DFT results

With r²SCAN, we obtain for BaPtSi3 [I4mm] a shear modulus of 58 GPa and an elastic modulus of 145 GPa.